DFT results

With rev-vdW-DF2//r2SCAN+rVV10, we obtain for the etch step (*O)Si(CH3)3 + SF4(g) → (*O)SiF(CH3)2 + CH3(SF3)(g) (SF4 replacing CH3) on SiO2(101) (α-cristobalite) with a trimethylsilyl (TMS) coverage of 2.4 nm⁻², bound through O, and an OH coverage of 2.4 nm⁻² (cell area 1.63 nm²) (remark: r2SCAN+rVV10 missed its lab check on barriers; a lower path may exist) an activation barrier (from the adsorbed state) of 1.98 eV, a transition-state energy (relative to the separated reactants) of 1.75 eV, a reverse barrier (from the adsorbed products) of 4.16 eV and an overall barrier (largest rise from any state to a later one, desorption included) of 1.98 eV.

With HSE06, we obtain for a complex of the Zn vacancy and a Sn atom occupying a Zn lattice site in B4 OZn (charge +2, spin 1, about Cs symmetry, nucleus: Zn with 4 O at 1.94 to 2.02 Å, 2.02 Å from the atom with the most spin, mean of 2 alike) (remark: the isotropic part lacks core polarization) a principal ⁶⁷Zn hyperfine value (smallest in size) of -6.58 MHz, a principal ⁶⁷Zn hyperfine value (middle in size) of -9.49 MHz and a principal ⁶⁷Zn hyperfine value (largest in size) of -9.85 MHz.

Calculations on the Σ65 (970)[001] symmetric tilt grain boundary in bcc Mo with PBEsol + Landauer transport (remark: the same calculation in r2SCAN missed its lab check) yield a specific resistance of 0.530 fΩ m², a mean electron reflection probability of 39.2 % and a Landauer conductance per area of 0.7388 ×10¹⁵ S/m².

Calculations on a complex of a N atom occupying an O lattice site and a N atom occupying an O lattice site in GaInO4Zn (space group #10) (Ga and Zn ordered in rows, charge +3, spin 1/2, on the O site with 2 Ga and 2 Zn at a mean 1.99 Å and the O site with 1 Ga and 3 In at a mean 2.15 Å, about Cs symmetry, nucleus: In with 5 O at 2.09 to 2.19 Å, 2.96 Å from the atom with the most spin, mean of 2 alike) with DD-PBE0 on HSE06 geometries yield a quadrupole coupling eQVzz/h of ¹¹⁵In of 255 MHz and a net spin on the atom (in its Voronoi cell) of 0.005 electrons.

Calculations on HfO2:Sc (6.25 cat%) in the monoclinic P21/c phase with compensating V_O on 1.56% of sites (on a (001) polar-phase template at +2% epitaxial strain, in its own energetically favored orientation, one Hf30Sc2O63 quasirandom configuration) with r2SCAN (remark: not checked against measurements) yield a shortest edge of the pseudocubic cell of 5.130 Å, a middle edge of the pseudocubic cell of 5.131 Å and a longest edge of the pseudocubic cell of 5.345 Å.

Calculations on SrTiO3 (perovskite, 4 f.u. cell, 1 La in place of Sr, 1 Al in place of Ti) (lowest arrangement found, (111) film at +2% biaxial strain, space group P1, pseudocubic axes a ≤ b ≤ c, single domain at 0 K and fixed strain) with LDA (remark: the same calculation in r2SCAN+rVV10 missed its lab check; functionals disagree on how polar it is; for one orientation of the dopants; the cell is polar, so this may be a frozen ferroelectric's response; omits the quantum motion that keeps real SrTiO3 non-polar) yield a permittivity between fields of ±1 MV/cm (normal to the film) of 111, a polarization induced by 1 MV/cm (normal to the film, in the stiffer sense) of 7.87 μC/cm² and an energy density stored at 1 MV/cm (normal to the film, in the stiffer sense) of 3.62 J/cm³.

With PBEsol on r2SCAN geometries, we obtain for La on Ta's site in amorphous TaN (mean over sites) (remark: not checked against measurements; a learned potential made the glass) a substitution energy (against bulk La and bulk Ta) of 1.05 eV.

Calculations on the gas-phase dissociative ionization e⁻ + Te(vinyl) → Te⁺ + C2H3 + 2 e⁻ with B2GP-PLYP-D3(BJ)//ωB97X-D3(BJ) (remark: not checked against measurements) yield a thermochemical threshold energy at 0 K of 11.53 eV.

With r2SCAN, we obtain for F at an interstitial site in bixbyite In2O3 (lowest-energy structure taken separately for each charge) (remark: not checked against measurements) a relaxation volume (charge -1, Fermi level at the valence band top) of 6.4 Å³, a relaxation volume (charge -1, Fermi level at the conduction band bottom) of 1.0 Å³, a slope of the formation energy with tensile biaxial strain in the (001) plane (charge -1, Fermi level at the valence band top) of -68 meV/%, a slope of the formation energy with tensile strain under uniaxial stress along [110] (charge -1, Fermi level at the valence band top, minimum over orientations) of -40 meV/% and a slope of the formation energy with tensile strain under uniaxial stress along [110] (charge -1, Fermi level at the valence band top, maximum over orientations) of -6 meV/%.

Calculations on a (110) slab of Al2Cu (space group #140) (outer planes as cut: Al/Al2/Al/Cu2 at depths of 0.0/1.4/2.7/3.5 Å, axes: 6.0 × 6.0 × 4.9 Å) with optB88-vdW//rev-vdW-DF2 (remark: not checked against measurements) yield a work function of 4.4 eV.

Calculations on the gas-phase dissociation SnH3F → SnH2F + H with PBE0-D3(BJ)//ωB97X-D3(BJ) (remark: not checked against measurements) yield a bond dissociation energy at 0 K of 3.06 eV.

With HSE06//r2SCAN+rVV10, we obtain for the reaction HCl(g) → HCl(surface, split or whole) on pristine InP(110) after adsorption of 8.2 HCl/nm² (cell area 1.47 nm²) (remark: r2SCAN+rVV10 missed its lab check on metals; a rebuilt layer, which a real surface needn't reach) a mean reaction energy (from zero up to this coverage) of -0.88 eV and a mean reaction energy (from 6.1 per nm² up to this coverage) of -0.32 eV.

Calculations on an N atom (in C4H10N; bonded to H and C, and to Hf of the surface) of reacted SiH2(NHtBu)2 (split into C4H12NSi (on Hf and O) and C4H10N (on Hf)) on bare monoclinic HfO2(-111) (coverage 0.76 per nm²) with r2SCAN ΔSCF on r2SCAN+rVV10 geometries (remark: not checked against measurements; other products may be lower) yield a core-level N 1s binding-energy shift (relative to N bonded to H, C and Si in gaseous SiH2(NHtBu)2) of -1.41 eV, an initial-state part of the N 1s shift (relative to N bonded to H, C and Si in gaseous SiH2(NHtBu)2) of 0.30 eV and a final-state (screening) part of the N 1s shift (relative to N bonded to H, C and Si in gaseous SiH2(NHtBu)2) of -1.71 eV.

With r2SCAN-D4//ωB97X-D3(BJ), we obtain for the gas-phase dissociation IrCp(CO)(PH3) → IrCp(PH3) + CO (remark: not checked against measurements) a bond dissociation energy at 0 K of 3.25 eV.

Calculations on a complex of a monovacancy and a N substitutional in c-Si (charge +1, atom: N with 3 Si at 1.84 Å, part of the defect) with PBEsol ΔSCF on r2SCAN geometries (remark: such values missed their lab check; one k-point can split like atoms by about 0.3 eV) yield a core-level N 1s binding-energy shift (relative to N on Si's site at charge -1) of 0.75 eV.

Calculations on the third intermediate in the aqueous cleavage of the Si-N bond of Si(NH2)2F-NHSiH3 (a cluster model of silicon nitride) by H2SO4 (3 further explicit waters, etchant at 1 mol/L, its parts already together, associative path; at this point: adduct) with ωB97M-V/SMD//B3LYP-D4 yield a Si-N Wiberg bond order (bond to the leaving group) of 0.80, an intrinsic atomic orbital charge on the central Si of 1.85 e, an intrinsic atomic orbital charge on the leaving N of -1.19 e and a Si-O Wiberg bond order (new bond) of 0.73.

Calculations on a complex of a monovacancy and a Bi substitutional in diamond-cubic Ge (total spin moment of 2 μB in the -1 charge state and 1 μB in the -2 charge state) with DD-r2SCAN (remark: the spin is unsure; depends on the cell's size; such barriers missed their lab check, and real ones can be far lower) yield a Marcus capture barrier (electron capture at charge -1) of 0.75 eV and a Marcus capture barrier (hole capture at charge -2) of 0.74 eV.

Calculations on a Zn atom (neighbours O at 1.98, 2.00 and 2.02 Å; H at 1.59 Å; nearest metal In at 2.87 Å; 1.59 Å from the defect) at an O vacancy holding one H (charge +1; as H on metal; the missing O was bonded to 1 In and 2 Zn; nearest metals Zn at 2.0 Å, Zn at 2.2 Å, In at 2.5 Å, Zn at 3.0 Å and In at 3.1 Å) in amorphous In-Ga-Zn-O (In:Ga:Zn = 2:1:3) with HSE06 ΔSCF on r2SCAN geometries (remark: not checked against measurements; a learned potential made the glass; without the cell's charged background, about 0.2 eV higher per unit of positive charge) yield a core-level Zn 2p binding-energy shift (relative to its element's mean in the defect-free film) of 0.45 eV.

With scalar-relativistic MP2, we obtain for a free pair of neutral titanium and lanthanum atoms (most stable electronic state found, E = 0 for the dissociated atoms) (remark: not checked against measurements) an interaction energy (0.4 Å apart) of 3740.2 eV, an interaction energy (0.45 Å apart) of 2713.2 eV, an interaction energy (0.5 Å apart) of 1967.4 eV, an interaction energy (0.6 Å apart) of 1065.9 eV, an interaction energy (0.7 Å apart) of 624.0 eV and an interaction energy (0.8 Å apart) of 390.8 eV.

Calculations on the P-4m2 phase of Si3Ge with boron substituted for 2.08% of its silicon atoms (7.5×10²⁰ dopants per cm³) (ordered alloy, periodic array of neutral dopants, site beside 4 Si, at the undoped r2SCAN lattice, site symmetry -42m, no spin-orbit coupling) with TASK on r2SCAN geometries (remark: not checked against measurements; another form is close in energy, and other methods may prefer it) yield a Fermi level below the valence band edge (undoped host with as many holes in jellium) of 0.317 eV.

With rev-vdW-DF2, we obtain for the reaction NH* + O* → OH* + N* on Ni/Si-terminated NiSi(010) (axes b < a < c) (remark: this method missed its lab check) an activation barrier from the separately adsorbed reactants of 1.56 eV.

Calculations on a Ca-on-Si antisite in CaSi2 (space group #166) (site with 6 equivalent positions and 3m symmetry, lowest-energy form identified) with r2SCAN + dilute-defect thermodynamics (remark: not checked against measurements) yield an effective (Arrhenius) formation energy at 300 °C (stoichiometric crystal) of 4.06 eV, an effective (Arrhenius) formation energy at 300 °C (0.2 at.% excess Ca) of 1.10 eV and an effective (Arrhenius) formation energy at 300 °C (0.2 at.% excess Si) of 5.54 eV.

With RPBE ΔSCF on r2SCAN+rVV10 geometries, we obtain for a Cl atom (bonded to Si, and to W of the surface; one of 3 alike) of intact adsorbed SiHCl3 on bare W(110) (coverage 0.88 per nm²) (remark: its lab check passed, but had no case like this; at best metastable, as a reacted form is lower) a core-level Cl 2p3/2 binding energy (from the Fermi level, calibrated to one measured line) of 200.73 eV.

With r2SCAN+rVV10, we obtain for one Ne atom in hydrogenated amorphous silicon carbide (SiC:H) with 42% H (modelled as Si40C44H60) (at one cell's lowest site, centred 2.37 Å from the nearest atom of the undisturbed glass, closest contact Ne to H 2.42 Å, at rest) (remark: the glass is a bond-switching model) a harmonic wavenumber of the guest with the glass held still (highest mode) of 130 cm-1, a harmonic wavenumber of the guest with the glass held still (2nd highest mode) of 80 cm-1 and a harmonic wavenumber of the guest with the glass held still (3rd highest mode) of 60 cm-1.